Relaxed structures from a DFT study of interstitial H in amorphous In-W-Zn oxide (In:W:Zn = 3:1:2)

They can include metastable forms and reference structures, such as a clean host or a free molecule. Learned potentials proposed many of the starting structures, and made any amorphous part.

A periodic cell (HIn30O95W10Zn20, charge +1), relaxed in r2SCAN:
156
Lattice="12.6643 0 0 0 12.6643 0 0 0 12.6643" pbc="T T T"
O 4.184 3.235 0.019
O 6.772 4.172 0.067
O 5.413 9.31 0.137
O 10.422 8.805 0.196
O 9.058 0.685 0.25
Zn 5.276 1.011 0.297
O 3.304 0.926 0.382
In 8.043 2.459 0.405
W 2.404 2.632 0.389
O 1.999 4.481 0.36
O 5.551 11.765 0.378
In 1.994 11.917 0.379
O 8.234 10.145 0.721
W 4.851 7.652 0.834
In 7.956 5.729 0.903
O 9.351 4.169 1.24
Zn 0.279 5.015 1.212
O 0.44 10.302 1.199
Zn 10.461 0.001 1.402
O 4.233 5.92 1.431
O 11.95 3.272 1.626
In 1.09 8.276 1.616
O 3.217 8.437 1.626
O 6.277 2.016 1.729
O 8.452 7.53 1.749
W 9.448 8.995 1.736
In 5.375 4.02 1.782
In 6.42 10.475 1.824
O 1.696 2.277 1.981
O 1.083 6.333 2.386
O 5.738 7.993 2.399
O 2.107 11.895 2.501
O 9.542 2.035 2.607
O 11.843 0.267 2.685
W 10.548 3.478 2.653
O 6.96 5.18 2.687
O 10.058 10.686 2.737
O 10.757 8.126 2.801
Zn 3.077 10.117 2.843
O 7.444 12.069 3.049
In 0.106 11.083 3.104
O 3.748 3.836 3.179
O 10.659 5.427 3.212
In 2.966 5.821 3.162
O 7.962 9.514 3.152
O 4.866 10.527 3.25
In 2.34 1.034 3.536
O 1.379 9.321 3.52
In 6.353 1.101 3.631
In 6.671 6.787 3.871
O 4.295 0.959 4.056
W 8.739 11.069 4.119
O 11.219 3.129 4.36
W 10.637 6.868 4.353
O 4.706 6.042 4.538
O 6.435 2.932 4.6
O 9.561 12.553 4.617
In 11.577 0.875 4.749
O 8.936 7.155 4.667
H 8.513 3.858 4.904
O 0.996 1.504 5.017
Zn 1.117 8.176 5.035
In 5.4 9.63 4.982
O 12.19 11.472 5.038
In 4.689 3.932 5.071
O 2.082 6.517 5.138
O 11.822 8.137 5.068
O 7.115 10.884 5.302
O 6.471 7.972 5.538
O 9.411 9.912 5.492
O 2.342 11.521 5.48
Zn 4.431 0.293 5.824
O 8.774 3.747 5.827
O 11.019 5.823 5.856
O 6.47 0.615 5.965
O 3.615 8.869 5.98
Zn 3.892 6.915 6.089
Zn 1.365 5.16 6.212
In 11.436 10.06 6.245
Zn 8.161 8.595 6.346
O 3.037 3.991 6.405
In 10.83 3.677 6.469
O 4.758 11.086 6.479
In 7.213 2.563 6.57
O 11.006 1.587 6.693
W 2.744 10.403 6.733
O 1.151 9.391 6.833
In 1.629 2.139 6.889
O 5.932 4.226 6.991
O 3.546 1.37 7.089
O 0.304 3.814 7.127
W 6.809 11.606 7.096
O 8.448 12.136 7.38
O 8.439 7.121 7.567
O 11.142 8.586 7.704
O 7.031 9.887 7.729
O 4.513 6.362 7.824
In 6.72 6.04 7.948
O 0.489 6.22 7.945
In 10.412 6.584 7.974
O 11.232 11.423 7.99
O 10.097 4.574 8.246
In 10.053 0.588 8.252
In 4.196 4.139 8.28
O 2.674 11.267 8.304
O 8.224 2.102 8.374
O 5.883 12.451 8.458
In 0.402 8.262 8.743
O 1.418 1.007 8.834
In 3.643 0.632 8.994
O 2.179 3.708 8.972
W 0.75 4.764 9.111
Zn 10.497 9.918 9.081
O 4.908 2.41 9.37
In 0.249 11.931 9.383
Zn 8.848 3.738 9.46
O 2.329 8.284 9.464
O 6.407 7.498 9.577
Zn 7.18 9.288 9.613
O 7.105 4.716 9.671
In 4.263 7.4 9.701
In 7.02 0.975 9.752
O 11.449 0.871 9.875
O 12.16 3.8 9.895
O 11.321 7.164 9.912
O 12.36 9.915 9.898
O 8.858 0.013 10.07
Zn 0.296 2.001 10.165
O 4.67 9.541 10.176
O 4.283 5.154 10.291
O 9.108 9.424 10.28
O 1.339 5.758 10.498
O 4.36 12.361 10.687
O 6.772 10.838 10.835
Zn 7.173 6.302 10.881
In 5.624 3.638 11.004
Zn 9.846 7.79 11.149
O 9.396 3.018 11.235
Zn 10.121 1.088 11.286
Zn 2.353 8.858 11.334
Zn 12.475 6.738 11.432
W 4.932 10.803 11.439
O 0.781 11.867 11.419
O 6.535 1.74 11.574
In 8.731 11.201 11.637
O 8.936 6.184 11.687
O 1.268 2.172 11.782
Zn 3.016 5.52 11.762
O 3.66 7.385 11.841
Zn 10.273 4.548 11.956
In 12.151 10.194 12.012
O 0.664 8.287 12.187
O 3.165 10.43 12.162
O 10.68 11.584 12.301
O 11.676 5.559 12.61
O 6.226 6.793 12.581

A periodic cell (HIn30O95W10Zn20, charge +1), relaxed in HSE06:
156
Lattice="12.6643 0 0 0 12.6643 0 0 0 12.6643" pbc="T T T"
O 4.177 3.22 0.014
O 6.765 4.178 0.058
O 5.407 9.315 0.147
O 10.394 8.806 0.221
O 9.105 0.747 0.268
O 3.289 0.922 0.333
Zn 5.274 1.022 0.287
O 2.002 4.455 0.343
In 8.041 2.478 0.392
W 2.398 2.619 0.384
O 5.54 11.772 0.363
In 1.998 11.912 0.364
O 8.225 10.173 0.725
W 4.85 7.662 0.833
In 7.946 5.729 0.921
Zn 0.291 5.019 1.208
O 0.434 10.296 1.208
O 9.345 4.177 1.273
O 4.209 5.931 1.414
Zn 10.477 12.653 1.401
In 1.111 8.281 1.604
O 3.218 8.451 1.599
O 6.275 2.033 1.721
O 11.948 3.272 1.653
O 8.414 7.554 1.726
W 9.413 9.003 1.742
In 5.363 4.036 1.761
In 6.422 10.52 1.813
O 1.745 2.274 1.988
O 1.117 6.345 2.364
O 5.709 7.965 2.395
O 2.109 11.9 2.48
O 11.85 0.251 2.706
O 9.558 2.067 2.666
W 10.559 3.492 2.677
O 6.933 5.193 2.682
O 10.023 10.693 2.736
O 10.683 8.14 2.829
Zn 3.086 10.121 2.824
O 7.933 9.535 3.142
In 0.129 11.082 3.108
O 7.434 12.094 3.073
O 3.777 3.865 3.185
O 10.676 5.446 3.225
In 2.98 5.828 3.16
O 4.879 10.507 3.232
In 2.344 1.015 3.542
O 1.387 9.319 3.508
In 6.341 1.127 3.62
In 6.652 6.792 3.867
O 4.296 0.937 4.044
W 8.731 11.078 4.115
O 11.244 3.158 4.372
W 10.613 6.868 4.366
O 4.712 6.048 4.546
O 6.423 2.922 4.626
O 9.564 12.535 4.62
O 8.915 7.127 4.666
In 11.588 0.863 4.753
H 8.516 3.8 4.917
O 1.008 1.48 5.022
Zn 1.11 8.171 5.021
In 5.413 9.667 4.978
O 12.185 11.451 5.033
In 4.709 3.959 5.072
O 2.095 6.519 5.127
O 11.811 8.126 5.053
O 7.124 10.905 5.31
O 6.459 7.998 5.503
O 9.401 9.91 5.473
O 2.358 11.508 5.481
Zn 4.442 0.311 5.829
O 8.784 3.684 5.831
O 10.986 5.836 5.865
O 6.471 0.624 5.989
O 3.643 8.888 5.983
Zn 3.911 6.938 6.091
Zn 1.402 5.145 6.199
In 11.411 10.058 6.235
Zn 8.137 8.591 6.34
O 3.067 3.984 6.401
In 10.835 3.673 6.475
O 4.777 11.1 6.477
In 7.207 2.557 6.59
O 11.004 1.581 6.685
W 2.756 10.4 6.728
O 1.179 9.384 6.832
In 1.626 2.128 6.889
O 5.945 4.226 7.009
O 3.521 1.353 7.097
O 0.32 3.807 7.111
W 6.813 11.619 7.1
O 8.445 12.143 7.384
O 8.425 7.114 7.568
O 11.162 8.579 7.69
O 7.03 9.907 7.729
O 4.525 6.361 7.829
O 0.5 6.214 7.946
In 6.719 6.03 7.978
In 10.397 6.589 7.977
O 11.232 11.413 7.993
In 10.062 0.573 8.242
O 10.097 4.582 8.233
In 4.201 4.139 8.278
O 2.706 11.254 8.286
O 8.22 2.089 8.388
O 5.908 12.462 8.463
In 0.413 8.268 8.729
O 1.414 0.984 8.841
In 3.636 0.637 8.998
O 2.181 3.718 8.952
W 0.761 4.767 9.099
Zn 10.515 9.888 9.083
O 4.87 2.417 9.373
In 0.22 11.934 9.405
Zn 8.851 3.736 9.455
O 2.327 8.261 9.464
O 6.4 7.487 9.588
Zn 7.169 9.281 9.609
O 7.103 4.711 9.678
In 4.261 7.389 9.702
In 7.049 0.952 9.763
O 11.442 0.873 9.866
O 12.173 3.798 9.854
O 11.306 7.174 9.904
O 12.37 9.912 9.903
O 8.868 12.659 10.082
Zn 0.301 2 10.163
O 4.673 9.532 10.191
O 4.293 5.148 10.286
O 9.107 9.415 10.275
O 1.334 5.74 10.489
O 4.367 12.332 10.659
O 6.77 10.828 10.85
Zn 7.153 6.284 10.902
In 5.617 3.625 10.992
O 9.393 3.042 11.236
Zn 9.837 7.784 11.165
Zn 10.108 1.113 11.277
Zn 2.357 8.852 11.331
Zn 12.477 6.742 11.418
W 4.934 10.796 11.432
O 0.764 11.857 11.43
O 6.541 1.747 11.554
In 8.745 11.164 11.619
O 8.917 6.188 11.712
O 1.232 2.16 11.816
Zn 3.034 5.518 11.771
O 3.667 7.383 11.831
Zn 10.259 4.569 11.987
In 12.151 10.193 12.025
O 0.659 8.297 12.189
O 3.17 10.44 12.151
O 10.667 11.559 12.308
O 11.693 5.56 12.604
O 6.21 6.799 12.593

A periodic cell (In30O95W10Zn20), relaxed in r2SCAN:
155
Lattice="12.6643 0 0 0 12.6643 0 0 0 12.6643" pbc="T T T"
O 6.776 4.199 0.012
O 5.404 9.364 0.043
O 9.02 0.673 0.157
O 10.371 8.787 0.24
W 2.402 2.714 0.339
O 1.995 4.554 0.251
O 3.249 0.974 0.376
Zn 5.23 1.058 0.364
In 7.999 2.452 0.359
O 5.467 11.798 0.403
In 1.947 11.959 0.366
O 8.187 10.135 0.737
W 4.829 7.712 0.788
In 7.951 5.75 0.914
Zn 0.298 5.033 1.234
O 0.472 10.285 1.202
O 9.313 4.16 1.313
Zn 10.447 0.032 1.366
O 4.216 6.005 1.407
In 1.111 8.267 1.621
O 3.213 8.542 1.55
In 5.381 4.088 1.694
O 6.294 2.07 1.757
O 11.976 3.321 1.754
W 9.43 9.001 1.799
In 6.4 10.504 1.825
O 8.395 7.535 1.858
O 1.793 2.481 1.989
O 5.719 8.133 2.334
O 1.157 6.327 2.377
O 9.644 1.911 2.48
O 2.132 11.936 2.474
O 11.874 0.239 2.62
W 10.494 3.442 2.667
O 6.904 5.259 2.668
O 10.012 10.702 2.744
O 10.72 8.152 2.847
Zn 3.084 10.15 2.827
In 0.159 11.086 3.094
O 7.467 12.123 3.056
O 3.922 3.895 3.222
O 10.732 5.438 3.209
In 3.044 5.838 3.195
O 7.938 9.536 3.201
O 4.86 10.584 3.252
In 2.452 1.12 3.442
O 1.405 9.308 3.526
In 6.442 1.19 3.686
In 6.793 6.987 3.76
O 4.382 0.97 4.002
W 8.724 11.115 4.146
O 10.988 3.09 4.44
W 10.625 6.805 4.404
O 4.809 6.212 4.467
O 9.616 12.561 4.649
In 11.638 0.867 4.662
O 6.747 2.967 4.718
O 8.915 7.132 4.652
O 1.029 1.588 4.801
In 5.047 4.133 5.022
In 5.384 9.685 4.988
O 12.181 11.439 5
O 2.12 6.498 5.117
O 11.84 8.04 5.098
Zn 1.144 8.153 5.052
O 7.105 10.96 5.314
O 6.51 8.067 5.509
O 9.406 9.944 5.512
O 2.26 11.559 5.465
Zn 4.341 0.422 5.82
O 10.874 5.721 5.88
O 3.584 8.897 5.95
O 6.358 0.657 5.996
Zn 1.595 4.954 6.065
Zn 3.939 6.939 6.059
In 11.445 10.043 6.233
O 3.365 4.201 6.288
Zn 8.143 8.684 6.396
O 4.681 11.14 6.435
In 10.898 3.537 6.584
O 9.347 2.14 6.7
In 7.319 2.502 6.745
W 2.718 10.445 6.703
O 11.797 1.414 6.763
O 1.124 9.391 6.809
In 1.233 1.808 6.882
O 3.269 1.367 7.031
O 0.378 3.858 7.038
O 6.135 4.33 6.991
W 6.714 11.689 7.103
O 8.338 12.231 7.449
O 8.48 7.2 7.578
O 11.114 8.608 7.713
O 6.959 9.95 7.72
O 4.592 6.471 7.803
O 0.323 6.292 7.928
In 10.12 0.653 8.041
In 6.769 6.138 7.987
In 10.422 6.568 8.004
O 11.182 11.423 7.966
In 4.245 4.227 8.202
O 9.95 4.561 8.208
O 2.617 11.282 8.275
O 5.728 12.476 8.448
In 0.383 8.318 8.721
O 7.634 2.211 8.791
O 2.205 3.865 8.857
In 3.571 0.739 8.973
O 1.377 0.99 8.952
W 0.742 4.838 9.018
Zn 10.424 9.944 9.07
O 4.658 2.522 9.37
O 2.323 8.327 9.438
In 0.152 11.961 9.425
Zn 8.718 3.694 9.466
O 6.434 7.605 9.612
Zn 7.103 9.435 9.627
O 7.087 4.845 9.718
In 4.293 7.48 9.669
O 11.406 0.95 9.796
O 12.155 3.83 9.765
In 6.994 0.624 9.95
O 11.24 7.201 9.947
O 12.299 9.932 9.911
O 8.965 12.605 10.019
O 4.728 9.647 10.126
Zn 0.249 2.061 10.186
O 4.321 5.241 10.249
O 9.043 9.468 10.301
O 1.296 5.821 10.439
O 4.279 12.425 10.688
O 6.753 11.108 10.805
In 5.652 3.619 10.891
Zn 7.155 6.378 10.918
Zn 10.051 1.156 11.173
Zn 9.787 7.841 11.162
O 9.373 3.064 11.266
Zn 2.3 8.853 11.313
Zn 12.429 6.724 11.413
W 4.851 10.875 11.446
O 0.703 11.876 11.448
O 6.446 1.722 11.601
Zn 2.997 5.568 11.629
O 8.934 6.216 11.739
In 8.755 11.215 11.679
O 1.178 2.205 11.824
O 3.657 7.443 11.794
Zn 10.251 4.589 11.952
In 12.131 10.161 12.041
O 3.102 10.465 12.093
O 0.636 8.268 12.191
O 10.683 11.54 12.384
O 4.183 3.273 12.638
O 11.689 5.527 12.618
O 6.233 6.848 12.597

A periodic cell (In30O95W10Zn20), relaxed in HSE06:
155
Lattice="12.6643 0 0 0 12.6643 0 0 0 12.6643" pbc="T T T"
O 6.773 4.197 0.012
O 5.399 9.366 0.057
O 9.036 0.702 0.16
O 2 4.528 0.243
O 3.238 0.966 0.336
In 7.989 2.455 0.341
W 2.403 2.702 0.337
O 10.349 8.794 0.268
Zn 5.225 1.066 0.353
O 5.458 11.802 0.389
In 1.956 11.953 0.353
O 8.181 10.168 0.737
W 4.836 7.719 0.793
In 7.943 5.747 0.932
Zn 0.309 5.047 1.232
O 0.469 10.274 1.211
Zn 10.459 0.019 1.363
O 9.309 4.164 1.359
O 4.204 6.013 1.396
O 3.219 8.548 1.529
In 1.135 8.271 1.607
In 5.377 4.096 1.682
O 6.293 2.077 1.753
O 11.992 3.344 1.803
O 8.36 7.561 1.831
W 9.397 9.011 1.806
In 6.407 10.543 1.812
O 1.832 2.461 1.988
O 5.697 8.1 2.338
O 1.191 6.343 2.362
O 9.705 1.906 2.489
O 2.138 11.933 2.454
O 11.89 0.213 2.632
W 10.501 3.446 2.684
O 6.889 5.264 2.665
O 9.978 10.718 2.741
Zn 3.098 10.147 2.809
O 10.647 8.176 2.877
In 0.187 11.075 3.099
O 7.46 12.149 3.082
O 3.947 3.92 3.221
O 10.759 5.459 3.227
In 3.064 5.844 3.192
O 7.911 9.563 3.19
O 4.877 10.568 3.232
In 2.447 1.095 3.445
O 1.419 9.298 3.516
In 6.419 1.206 3.682
In 6.775 6.979 3.766
O 4.371 0.971 4.007
W 8.721 11.128 4.139
W 10.602 6.801 4.417
O 10.961 3.108 4.458
O 4.819 6.204 4.477
O 8.888 7.093 4.638
In 11.652 0.847 4.652
O 6.74 2.956 4.733
O 9.618 12.552 4.654
O 1.033 1.561 4.801
In 5.065 4.142 5.021
Zn 1.135 8.129 5.03
In 5.406 9.718 4.978
O 12.18 11.413 4.992
O 2.134 6.481 5.112
O 11.829 8.032 5.079
O 7.118 10.981 5.322
O 6.501 8.09 5.48
O 9.399 9.944 5.491
O 2.278 11.539 5.459
Zn 4.342 0.428 5.832
O 10.848 5.74 5.891
O 3.618 8.909 5.944
O 6.356 0.667 6.013
Zn 1.635 4.911 6.047
Zn 3.957 6.953 6.061
In 11.422 10.038 6.223
O 3.403 4.179 6.285
Zn 8.125 8.681 6.388
O 4.702 11.148 6.426
In 10.898 3.545 6.594
O 11.792 1.402 6.738
W 2.734 10.431 6.689
O 9.35 2.162 6.772
In 7.32 2.499 6.752
O 1.155 9.374 6.803
In 1.213 1.787 6.88
O 3.235 1.344 7.038
O 0.379 3.85 7.024
O 6.152 4.337 6.995
W 6.72 11.701 7.106
O 8.332 12.25 7.453
O 8.472 7.197 7.577
O 11.138 8.605 7.705
O 6.967 9.974 7.721
O 4.605 6.468 7.809
O 0.3 6.294 7.949
In 10.142 0.633 8.024
In 6.774 6.131 8.006
In 10.411 6.579 8.022
O 11.184 11.412 7.97
In 4.262 4.229 8.198
O 9.969 4.575 8.217
O 2.656 11.256 8.25
O 5.741 12.477 8.448
In 0.406 8.333 8.698
O 7.571 2.24 8.8
O 2.212 3.912 8.817
In 3.56 0.741 8.973
O 1.366 0.956 8.952
W 0.743 4.845 9.011
Zn 10.444 9.912 9.08
O 4.619 2.527 9.377
O 2.325 8.299 9.439
Zn 8.713 3.693 9.454
In 0.123 11.958 9.452
O 6.431 7.599 9.616
Zn 7.104 9.432 9.626
O 12.18 3.812 9.738
O 7.083 4.847 9.725
In 4.297 7.465 9.674
O 11.398 0.944 9.788
In 6.995 0.631 9.942
O 12.316 9.927 9.916
O 11.204 7.216 9.956
O 8.947 12.615 10.03
O 4.731 9.634 10.147
Zn 0.257 2.048 10.187
O 4.331 5.231 10.247
O 9.041 9.477 10.307
O 1.282 5.803 10.438
O 4.276 12.396 10.66
O 6.746 11.106 10.815
In 5.651 3.611 10.879
Zn 7.137 6.368 10.934
Zn 10.033 1.182 11.16
Zn 9.768 7.849 11.189
O 9.366 3.085 11.27
Zn 2.312 8.845 11.312
Zn 12.421 6.737 11.401
W 4.857 10.873 11.438
O 0.69 11.868 11.462
O 6.443 1.727 11.587
Zn 3.007 5.566 11.635
In 8.756 11.219 11.674
O 1.169 2.2 11.842
O 8.914 6.221 11.769
O 3.666 7.436 11.788
Zn 10.237 4.615 11.966
In 12.132 10.161 12.055
O 3.111 10.473 12.088
O 0.634 8.279 12.191
O 10.676 11.526 12.378
O 4.178 3.258 12.641
O 11.702 5.527 12.61
O 6.22 6.849 12.607

A periodic cell (HIn30O95W10Zn20, charge +1), relaxed in r2SCAN:
156
Lattice="12.6643 0 0 0 12.6643 0 0 0 12.6643" pbc="T T T"
O 4.167 3.307 0.002
O 6.759 4.203 0.025
O 5.44 9.369 0.146
O 9.048 0.711 0.174
O 10.408 8.837 0.198
In 7.999 2.47 0.35
W 2.383 2.714 0.313
O 1.969 4.556 0.329
O 3.267 0.991 0.351
Zn 5.239 1.068 0.362
O 5.515 11.82 0.406
In 1.959 11.98 0.353
O 8.229 10.192 0.717
In 7.935 5.757 0.904
W 4.834 7.71 0.862
O 0.496 10.341 1.179
O 9.312 4.185 1.323
Zn 0.262 5.059 1.257
Zn 10.465 0.067 1.367
O 4.198 5.988 1.469
In 1.117 8.301 1.623
O 3.224 8.556 1.579
In 5.36 4.074 1.733
O 8.432 7.571 1.741
W 9.428 9.039 1.737
O 6.297 2.077 1.759
O 11.943 3.339 1.758
In 6.437 10.559 1.838
O 1.682 2.384 1.91
O 1.121 6.361 2.401
O 5.703 8.049 2.437
O 9.613 1.942 2.537
O 2.148 11.975 2.473
O 11.883 0.282 2.624
W 10.47 3.47 2.681
O 6.919 5.218 2.664
O 10.067 10.7 2.747
O 10.733 8.148 2.81
Zn 3.086 10.196 2.823
O 7.959 9.567 3.143
In 0.159 11.12 3.082
O 7.506 12.139 3.07
O 3.822 3.813 3.22
In 2.976 5.775 3.224
O 4.871 10.614 3.239
O 10.699 5.443 3.273
In 2.483 1.173 3.409
O 1.401 9.343 3.516
In 6.491 1.206 3.682
In 6.673 6.815 3.871
O 4.408 1.063 4.02
W 8.772 11.108 4.14
W 10.59 6.914 4.339
O 11.01 3.096 4.467
O 4.731 6.028 4.561
O 8.873 7.186 4.597
In 11.689 0.901 4.667
O 6.695 2.983 4.747
O 9.655 12.552 4.66
O 1.087 1.635 4.824
In 5.396 9.649 4.934
Zn 1.128 8.17 5.023
O 12.214 11.474 5.002
In 4.84 3.924 5.102
O 11.827 8.109 5.08
O 2.074 6.492 5.151
O 7.138 10.884 5.299
O 6.436 8.001 5.532
O 9.428 9.916 5.49
O 2.317 11.565 5.469
Zn 4.413 0.294 5.751
O 10.842 5.879 5.915
O 3.577 8.882 5.916
O 6.444 0.605 5.951
Zn 3.898 6.94 6.077
Zn 1.376 5.078 6.184
In 11.451 10.083 6.237
O 3.068 3.972 6.361
Zn 8.1 8.68 6.355
O 4.737 11.085 6.415
In 10.693 3.83 6.48
O 9.446 2.178 6.694
In 7.333 2.466 6.731
W 2.734 10.425 6.698
O 11.929 1.121 6.849
In 1.624 2.067 6.791
O 1.129 9.411 6.817
O 3.522 1.323 7.037
O 0.185 3.768 7.037
O 5.997 4.231 7.024
H 11.997 2.041 7.141
W 6.745 11.642 7.084
O 8.374 12.182 7.425
O 8.379 7.188 7.538
O 11.125 8.619 7.713
O 6.984 9.916 7.722
O 4.501 6.39 7.815
O 0.451 6.247 7.894
In 6.698 6.077 7.976
In 10.322 6.658 8.016
O 11.149 11.427 7.977
In 10.039 0.652 8.116
O 9.815 4.659 8.211
In 4.156 4.185 8.254
O 2.697 11.258 8.275
O 5.776 12.445 8.431
O 7.731 2.137 8.747
In 0.387 8.316 8.722
O 1.432 1.026 8.837
O 2.087 3.802 8.881
In 3.604 0.67 8.986
W 0.691 4.859 9.109
Zn 10.435 9.957 9.075
In 0.171 12.003 9.348
O 4.613 2.501 9.429
Zn 8.679 3.694 9.495
O 2.319 8.306 9.464
O 6.395 7.557 9.591
Zn 7.09 9.389 9.627
O 7.025 4.805 9.72
In 4.262 7.429 9.705
O 11.423 0.985 9.776
O 12.06 3.87 9.805
O 11.293 7.178 9.922
O 12.325 9.959 9.884
In 6.983 0.612 9.958
O 8.975 12.629 10.029
Zn 0.295 2.087 10.078
O 4.759 9.593 10.196
O 4.249 5.224 10.284
O 9.053 9.44 10.285
O 1.277 5.805 10.516
O 4.337 12.391 10.697
O 6.783 11.079 10.806
In 5.603 3.62 10.93
Zn 7.124 6.357 10.917
Zn 10.098 1.166 11.199
Zn 9.806 7.827 11.159
O 9.372 3.074 11.267
Zn 2.328 8.866 11.331
O 0.764 11.91 11.381
Zn 12.419 6.771 11.469
W 4.89 10.851 11.485
O 6.454 1.73 11.596
In 8.795 11.212 11.64
O 1.236 2.261 11.711
Zn 3.01 5.578 11.745
O 8.916 6.215 11.705
Zn 10.257 4.6 11.935
O 3.657 7.443 11.852
In 12.17 10.221 12.004
O 3.137 10.469 12.128
O 0.648 8.305 12.2
O 10.715 11.6 12.345
O 6.207 6.844 12.617
O 11.647 5.574 12.651

A periodic cell (HIn30O95W10Zn20, charge +1), relaxed in HSE06:
156
Lattice="12.6643 0 0 0 12.6643 0 0 0 12.6643" pbc="T T T"
O 6.778 4.201 0.038
O 5.396 9.357 0.029
O 9.017 0.702 0.287
O 3.236 0.972 0.294
W 2.395 2.703 0.326
O 2.01 4.533 0.276
O 10.344 8.824 0.26
In 1.948 11.958 0.334
Zn 5.221 1.05 0.375
In 7.977 2.456 0.361
O 5.452 11.791 0.369
O 8.148 10.145 0.735
W 4.846 7.711 0.787
In 7.96 5.738 0.96
O 0.489 10.252 1.182
Zn 0.326 5.066 1.262
O 9.317 4.148 1.437
O 4.219 6.026 1.43
Zn 10.441 12.6 1.397
O 3.235 8.56 1.494
In 1.163 8.25 1.581
In 5.38 4.1 1.703
O 6.285 2.076 1.764
O 8.393 7.56 1.835
W 9.388 9.033 1.798
In 6.386 10.543 1.804
O 12.037 3.408 1.904
O 1.831 2.429 1.971
O 5.713 8.138 2.328
O 1.22 6.35 2.387
O 2.172 11.918 2.43
O 11.976 0.145 2.532
O 9.849 1.888 2.594
O 6.894 5.275 2.684
O 9.96 10.767 2.69
W 10.526 3.481 2.753
Zn 3.121 10.138 2.764
O 10.669 8.241 2.88
In 0.238 11.004 3.083
O 7.455 12.158 3.075
In 3.079 5.83 3.232
O 7.932 9.574 3.187
O 4.875 10.607 3.221
O 3.975 3.911 3.251
O 10.785 5.537 3.291
In 2.487 1.075 3.425
O 1.467 9.268 3.5
In 6.443 1.221 3.696
In 6.762 6.997 3.763
O 4.399 1.017 4.028
W 8.713 11.152 4.126
W 10.603 6.923 4.407
In 11.712 0.79 4.492
O 10.956 3.216 4.544
O 4.84 6.189 4.503
O 8.882 7.186 4.635
O 9.64 12.566 4.615
O 6.856 2.977 4.728
O 1.052 1.573 4.752
O 12.187 11.376 4.939
In 5.127 4.128 5.036
Zn 1.141 8.132 5.036
In 5.385 9.741 4.956
O 2.151 6.487 5.149
O 11.845 8.119 5.083
O 7.108 10.997 5.308
O 6.472 8.118 5.461
O 9.389 9.977 5.487
O 2.282 11.559 5.462
Zn 4.375 0.495 5.855
O 6.397 0.71 6.017
O 10.823 5.915 5.962
O 3.629 8.932 5.976
Zn 1.662 4.894 6.064
Zn 3.982 6.965 6.078
O 3.435 4.154 6.278
Zn 8.104 8.694 6.343
In 11.38 10.142 6.272
O 4.715 11.195 6.397
O 11.869 1.08 6.601
H 11.01 1.574 6.646
In 10.85 3.874 6.577
In 7.466 2.472 6.719
W 2.732 10.452 6.695
In 1.224 1.81 6.828
O 9.623 2.171 6.828
O 1.157 9.418 6.829
O 0.323 3.817 6.97
O 6.217 4.258 7.024
O 3.231 1.371 7.052
W 6.676 11.675 7.094
O 8.302 12.206 7.441
O 8.414 7.256 7.588
O 11.146 8.656 7.714
O 6.907 9.969 7.727
O 4.636 6.415 7.808
O 0.346 6.291 7.944
In 6.794 6.079 8.029
In 10.343 6.687 8.065
O 11.062 11.466 8.062
In 4.28 4.174 8.193
O 9.839 4.685 8.233
O 2.707 11.29 8.251
In 9.843 0.636 8.36
O 5.72 12.496 8.428
O 7.871 2.057 8.742
In 0.418 8.357 8.686
O 2.197 3.905 8.764
O 1.3 0.976 8.907
In 3.517 0.72 8.975
W 0.751 4.864 9.021
Zn 10.435 9.902 9.123
O 4.684 2.477 9.372
O 2.328 8.257 9.435
Zn 8.73 3.68 9.534
In 0.045 11.999 9.455
O 6.428 7.537 9.643
Zn 7.071 9.377 9.615
O 12.136 3.837 9.67
O 7.068 4.764 9.75
In 4.296 7.425 9.666
O 11.336 0.985 9.865
O 12.329 9.941 9.912
In 6.893 0.633 9.962
O 11.204 7.237 9.963
O 4.719 9.606 10.127
Zn 0.223 2.085 10.169
O 4.299 5.196 10.245
O 8.862 12.622 10.159
O 9.011 9.431 10.309
O 1.274 5.767 10.475
O 4.291 12.391 10.646
O 6.724 11.075 10.789
In 5.594 3.615 10.936
Zn 7.142 6.307 10.955
Zn 9.757 7.825 11.218
Zn 10.065 1.1 11.34
O 9.383 3.056 11.329
Zn 2.315 8.822 11.3
Zn 12.406 6.733 11.412
W 4.842 10.846 11.418
O 0.661 11.907 11.458
O 6.437 1.742 11.602
Zn 3.004 5.562 11.659
In 8.71 11.141 11.669
O 1.169 2.24 11.806
O 8.924 6.185 11.785
O 3.678 7.416 11.787
Zn 10.26 4.585 12.009
In 12.132 10.175 12.042
O 3.091 10.471 12.055
O 0.634 8.269 12.176
O 10.644 11.543 12.307
O 11.707 5.528 12.638
O 6.236 6.838 12.619
O 4.179 3.27 12.657
